compound; case; method; density of states within about 0.2 eV of the Fermi level [states/eV per atom]; Drude plasma energy (mean over directions) [eV]; resistivity times mean free path, ρλ (mean over directions) [10⁻¹⁶ Ω m²]; energy relative to the unstrained cell [meV/atom]; shear stress [GPa]
hexagonal hafnium diboride; +1.5% shear strain between [1-100] and [11-20]; r2SCAN meta-GGA; 0.096; 4.771; 22.16; 1.912; 4.159